Simulation summary

vdW-DF3-opt1 run on Sc2AgGa3 (space group Pmm2), at 12 GPa finished: density of states within about 0.2 eV of the Fermi level = 0.544 states/eV per atom